DFT results

BiWO4 [Pna21], transition: Néel / HSE06 fit to orders / mean-field Néel temperature by the fit to orders in HSE06: 120 K / Curie-Weiss temperature by the fit to orders in HSE06: 95 K / magnon bandwidth by the fit to orders in HSE06: 129 meV / magnon speed by the fit to orders in HSE06: 5.8 km/s
Li2Au5Al [Pbam], (031) surface / DFT-r2SCAN / surface energy: 0.93 J/m2
monoclinic Cu$_{3}$CdMnAsO$_{6}$ [#5] / r2SCAN+U / shear modulus: 40 GPa / Young's modulus: 110 GPa
rhombohedral cupric oxide [#167] / r2SCAN+U+rVV10 / largest atomic moment: 0.62 μB / magnetisation: 0.00 T / lead of parallel spins over the best other order: -59.8 meV per magnetic atom; vs lab value: CuO (phase not stated): ordered moment = 0.68 μB (for Cu, very low temperature)